| crystal | space group | case | method | result |
|---|---|---|---|---|
| zinc germanate | R-3 | -3% axial strain in the [0001] direction | DFT (PBEsol) | strain energy Es 6.193 meV per atom; axial stress under uniaxial loading (tensile positive) -4.934 GPa |
| Ru-Cu compound RuCu7 | Fm-3m | - | GFN1-xTB (tight binding) | incompressibility 85 GPa |